hexagonal GaN, B atom occupying a Ga lattice site next to interstitial N (B_Ga–N_i), defect charge -1, Cs point symmetry / r2SCAN meta-GGA / length of the shortest N–B bond at the defect center 1.443 Å / total spin magnetic moment 0 Bohr magnetons